Simulation summary

F3 N1 (P-1) by the Bethe-Salpeter equation for an X-ray absorption spectrum (on r2SCAN's bands) -> BSE absorption cross-section at the first F K-edge peak 4.83 Mb